Simulation summary

PBEsol gives Ar solute substituting for Al at the 60° dislocation with Burgers vector 1/2⟨110⟩ in Al (aluminum) in Fm-3m (b = 1/2⟨110⟩, line direction ⟨110⟩, slip plane (111), defect spacing of 8.5 Å along the line) a dNN(Ar) at the dislocation core of 2.70 angstrom, a Löwdin Q(Ar), core site of 0.30 e, a distance r from the core center, most stable site of 2.6 angstrom and a Voronoi excess volume of its most favourable core site before segregation of 6.3 %.